DFT results

According to r2SCAN meta-GGA, AlTi₂Zr₃ in P4/mmm, no. 123 has a resistivity times mean free path, ρλ (along c) of 16.54 10⁻¹⁶ Ω m².

At the DFT (PBEsol) level, Au₂CaGaGe in I4mm, no. 107 shows a resistivity times mean free path, ρλ (along c) of 12.18 10⁻¹⁶ Ω m².

At the r2SCAN meta-GGA level, AgInLaSr in P4mm, no. 99 (on the lattice of SrMgLaIn) shows a resistivity times mean free path, ρλ (along c) of 48.12 10⁻¹⁶ Ω m².

According to DFT (PBEsol), AsBBaPt₂ in I4mm, no. 107 has a resistivity times mean free path, ρλ (along c) of 63.03 10⁻¹⁶ Ω m².